| crystal | functional | shortest Al-C distance to the leaving ligand in the reactant [Å] | longest Al-C distance to the leaving ligand in the reactant [Å] | total Wiberg-Mayer bond order to the leaving ligand | Bader charge on the leaving ligand in the reactant [e] | electronic dissociation energy to unrelaxed fragments [kJ/mol] |
|---|---|---|---|---|---|---|
| gas-phase reaction AlCpMe2 → AlMe2 + Cp | PBE0-D3(BJ) | 2.261 | 2.357 | 1.01 | -0.81 | 359 |